DFT results

According to optPBE-vdW, the (010) surface of Nb2Te3 (space group P21/m) (7.2 Å film) (remark: doubtful: it includes the strain energy of another functional's geometry) has a surface energy of 0.8 J/m².
At the SevenNet-0 (machine-learned potential) level, the (100) surface of Tl5BiSe4 (space group C2/m) (8.4 Å film) shows a surface energy of 0.0 J/m².